Simulation summary

| formula | symmetry | method | electron effective mass m* [m₀] |
|---|---|---|---|
| In<sub>2</sub>B<sub>3</sub>N<sub>5</sub> | I-4m2, no. 119 | HSE06 | 0.30 |